Calculated properties

wurtzite ZnO [P63mc], N on O's site, charge +2, spin 1/2, about Cs symmetry by HSE06 (remark: this charge is never the stable one) → net spin on all the N atoms 0.51 electrons, net spin on all the O atoms 0.41 electrons, net spin on all the Zn atoms 0.08 electrons